First-principles data

With r2SCAN, we obtain for an In atom (with a share of the trapped electrons; neighbours O at 2.19, 2.23, 2.35 and 2.36 Å; nearest metal Zn at 2.69 Å; 3.23 Å from the defect) at interstitial H (charge -1; as a hydroxyl; nearest metals Ga at 2.5 Å, In at 2.6 Å, Zn at 2.8 Å, Zn at 2.9 Å and In at 3.1 Å) in InGaZnO4 in the amorphous state (remark: not checked against measurements; a learned potential made the glass; it may ionize in a larger cell; metals trap two of the electrons, and in HSE06 such forms are almost never as stable as charge +1; without the cell's charged background, about 0.2 eV higher per unit of positive charge; with the core hole its sign may differ) an initial-state In 1s binding-energy shift (relative to its element's mean in the defect-free film) of 0.22 eV and an initial-state In 1s binding-energy shift (relative to the same atom without the defect) of -0.25 eV.